Calculated properties

compound	space group	system	method	remark	result
exit-channel complex of the gas-phase TaF5 + Al(C2H5)3 → Ta(C2H5)F4 + Al(C2H5)2F ligand exchange	-	2S+1 = 1	ωB97X-D3(BJ)	-	length of the Ta–F bond that is cleaved in the reaction 2.11 Å; Ta–F Mayer BO (bond cleaved in the reaction) 0.46; length of the Al–C bond that is cleaved in the reaction 4.44 Å; Al–C Mayer BO (bond cleaved in the reaction) 0.00; Ta–C distance (bond formed in the reaction) 2.13 Å; MBO of the Ta–C bond that forms in the reaction 1.10
CsCl-type RuAl Σ3 (111)[1-10] symmetric tilt boundary with Ti replacing Ru	-	3.24 solutes per nm² of boundary	r²SCAN	-	nearest-neighbour Ti–Ru spacing (minimum) 2.24 Å; nearest-neighbour Ti–Al spacing (minimum) 2.68 Å; Ti solute Bader net charge 1.17 e; expansion normal to the boundary relative to the clean boundary 0.05 Å
bare Al(111) following iodine adsorption, 1.2 × 10¹⁴ cm⁻² I added	-	surface area of 0.83 nm² per cell	r2SCAN+rVV10	from a provisional projection	initial-state average ICOHP of the back bonds to Al left unbroken, for surface Al that gains 1 added I neighbors -1.97 eV; ICOHP_avg,after of retained Al–Al back bonds for surface Al coordinated by 1 added I -1.82 eV
B-Nb2O5	C2/c	chlorine interstitial defect	DD-RSH-CAM	-	Cl–O nearest-neighbour bond length for charge +5 1.48 Å; Cl–O nearest-neighbour bond length for charge +1 1.65 Å; Cl–Nb nearest-neighbour bond length for charge -1 2.45 Å
B-Ta2O5	C2/c	interstitial Pd	r²SCAN	this charge state isn't settled	Pd–O nearest-neighbour bond length for charge +2 2.09 Å
dissociative ionization of gaseous SiH(SH) by electron impact to give SiH + SH⁺ + 2 e⁻	-	-	ωB97M-V//ωB97X-D3(BJ)	not checked against measurements	Eth (thermochemical, 0 K) 14.25 eV
interstitial H in amorphous In-Ga-Zn oxide (In:Ga:Zn = 2:2:1)	-	168-atom sample no. 6, Fermi level at the conduction band minimum, against ½H2	DD-PBE0	a learned potential made the glass; not checked against measurements	ΔEf of the most stable configuration among the sites, q = +1 -0.71 eV; E_form at the most stable site (q = -1, hydride only for q = -1) 0.07 eV
oxygen vacancy near the a-Al2O3/a-InGaZn4O7 interface	-	1.4 Å into the amorphous InGaZn4O7 from interface 2, total charge 0, reaction: the O vacancy + H2 → 2 H on its cations	HSE	one path at one site in one model; not checked against measurements	transition-state energy relative to the isolated neutral site and gas-phase H2 1.51 eV; energy change from the isolated neutral site and gaseous H2 to the final state 0.22 eV
reaction of adsorbed AlF with adsorbed H to form adsorbed Al and adsorbed HF on Rh(111)	-	-	r2SCAN+rVV10//rev-vdW-DF2	this method puts whole depositions too far uphill; the slab's lower magnetic state isn't used	reaction energy at infinite separation of the adsorbed species 2.56 eV
free-standing SnO2(100) (α-PbO2-type parent phase, Pbcn, No. 60, thickness of 6 cation layers)	-	indices for (a, b, c) = (4.7, 5.7, 5.2) Å, 2 HF(ads) per 30 Å² on each side	LDA on r2SCAN+rVV10 geometries	not checked against measurements	specific surface energy (mean of both faces, relative to the crystal and free HF at 0 K) -0.74 J/m²; total energy referenced to the bulk P42/mnm rutile phase and isolated HF molecules (T = 0 K) -195.1 meV per cation; E_rel of the parent bulk (ref. bulk rutile, P42/mnm) 36.8 meV per cation; ΔE per adsorbed HF with respect to the clean film (negative when adsorption is favored) -2.511 eV
amorphous InGaZnO4 with a low mass density of 5.24 g cm⁻³	-	O atom (neighbours Ga at 1.87 Å (which has 4 O), Zn at 2.08 Å (4 O), Zn at 2.13 Å (4 O), In at 2.19 Å (6 O)), quenched, defect-free, sample ID 2, 1 eV broadening applied, energy calibrant: measured ZnO peak	r2SCAN with a full core hole	not checked against measurements; a learned potential made the glass	O K-edge XANES peak height (absolute cross section, peak 1 of 3) 1.26 Mb; O K-edge XAS intensity at the top of peak 2 of 3 (as a cross section) 0.96 Mb; σ_abs at the 3rd of 3 O K-edge peaks 0.80 Mb
polar orthorhombic HfO2 (space group 29) with cation-site Sr at 3.12% and compensating O vacancies on 1.56% of the O sublattice	-	ε = -3% (biaxial), (001) film, Hf31SrO63 SQS supercell, uniform P reversal, oxygen moving across the cation planes via a Pbcm structure	HSE06 on r2SCAN+rVV10 geometries	-	calculated energy gap (at the transition state) 4.99 eV
bond-breaking step Al(CH3CH(CH2)CH3)Cl2_ads → Al(CH3CH(CH2)CH3)Cl_ads + Cl_ads on the Al/Sc-terminated Al3Sc(111) slab	-	-	optB88-vdW//rev-vdW-DF2	the same calculation in rev-vdW-DF2 missed its lab check	barrier height from the adsorbed reactant to the transition state 0.05 eV; Ea,app (from the gas-phase reactant) -1.93 eV
hexagonal GaN	-	gallium vacancy, most favourable atomic arrangement for each defect charge	HSE	the spin is unsure; not checked against measurements	defect relaxation volume for q = 0 3.1 Å³; strain derivative of the formation energy in charge state 0 under tensile biaxial strain in the (001) plane -58 meV/%; dE_f/dε (uniaxial stress ∥ [100], tensile ε > 0, q = 0) -20 meV/%
Si	Fd-3m	ordered alloy with Se on 1 of 16 Si sites, electrically neutral F-43m cell of Si15Se, tensile test along [111], fully relaxed apart from the imposed strain	r²SCAN	the structure may change to another form before the highest stress	lateral strain normal to both the tensile axis and [1-10] at 15% elongation -2.5 %; lateral strain normal to both the tensile axis and [1-10] at 17.5% elongation -2.6 %; lateral strain normal to both the tensile axis and [1-10] at 18.8% elongation -2.6 %; lateral strain normal to both the tensile axis and [1-10] at 20% elongation -2.6 %
zinc oxide (ZnO)	P6_3mc	Se on O's site at the inversion domain boundary of the type IDB* on (10-10), net charge 0 e	HSE06 on r2SCAN geometries	not checked against measurements	E_seg at the site nearest the fault plane, negative for binding 0.070 eV; segregation energy at the lowest-energy site near the fault (negative = bound) -0.012 eV
α-Al2O3	R-3c	Mg on Al's site, charge 0, spin 1/2, about C1 symmetry, nucleus: O with 4 Al at 1.88 to 2.04 Å, 2.46 Å from the atom with the most spin	r2SCAN on HSE06 geometries	-	eQV_zz/h at the ¹⁷O nucleus -1.55 MHz; net spin within the atom's Voronoi cell 0.190 electrons
SiGe (F-43m) with 6.25% of the Si atoms replaced by Al (1.5×10²¹ cm⁻³)	-	ordered alloy, neutral dopants in a periodic supercell, undoped r2SCAN lattice parameters, without SOC	TASK on r2SCAN geometries	not checked against measurements	Fermi level depth below the valence band maximum (undoped host, rigid-band approximation, same hole concentration) 0.501 eV; g(EF) of the undoped host in the rigid-band model at equal hole concentration 5e+21 per eV per cm³
zincblende AlAs	-	silicon substitutional on aluminum, most favourable atomic arrangement for each defect charge	HSE	not checked against measurements	elastic dipole P at charge +1, Fermi level at the valence band maximum, with Pij = P δij (positive for expansion of the host) -2.0 eV
gadolinium-doped AlN, hexagonal BN-like polymorph with planarity enforced, 16.7% cation-site doping	-	lattice-matched in plane to wurtzite (0001), biaxially strained by -3%, one SQS supercell (Al40Gd8N48)	r²SCAN	the same calculation in HSE06 missed its lab check; 4f levels left out	calculated energy gap (counting any defect levels) 2.03 eV
the aqueous conversion of [Ni(NH2O)(H2O)5]⁺ (octahedral, triplet, ligand bound by 1 amine N) to [Ni(NH2OH)(OH)(H2O)4]⁺ (octahedral, triplet, ligand bound by 1 O on N, protonated at amine N)	-	balanced by liquid water; ligand, in any protonation state: hydroxylamine	ωB97M-V/SMD//B3LYP-D4 with 12 explicit outer waters and a learned potential's vibrations	not checked against measurements; unsure by about 10 kJ/mol	standard Gibbs free energy change at 25 °C 0.0 kJ mol⁻¹
gaseous MoO2(acac)2	-	10 Pa in 100 Pa of N2, acac: acetylacetonate	unimolecular rate theory on ωB97M(2)//PBE0-D3(BJ)	the same calculation in ωB97M-V missed its lab check on main-group rates	log10 of the summed rate of all one-step unimolecular decomposition pathways in s⁻¹ at 100 °C -13.6; log10 of the summed rate of all one-step unimolecular decomposition pathways in s⁻¹ at 200 °C -8.1; log10 of the summed rate of all one-step unimolecular decomposition pathways in s⁻¹ at 300 °C -4.5; log10 of the summed rate of all one-step unimolecular decomposition pathways in s⁻¹ at 400 °C -2.0; temperature needed for one-step unimolecular decomposition at a total rate of 0.01 s⁻¹ 400 °C
intermetallic Al3Ti	I4/mmm	hydrogen interstitial defect, Strukturbericht D0_22	PBEsol + defect scattering theory	not checked against measurements	average residual resistivity per at.% over crystal directions, dilute limit 1.22 μΩ cm per at.%
the first transition state in the aqueous cleavage of the Ge-Si bond of GeH(GeH3)(SiH3)-SiH3 (a cluster model of SiGe) by water	-	3 further explicit waters, in pure water, direct path with no adduct; at this point: Ge-O forms and Ge-Si breaks	ωB97M-V/SMD//B3LYP-D4	-	Ge-Si Wiberg bond order (bond to the leaving group) 0.11; q_IAO(central Ge) 0.44 e; leaving-silicon IAO charge -0.28 e; Ge-O Wiberg bond order (forming bond) 0.51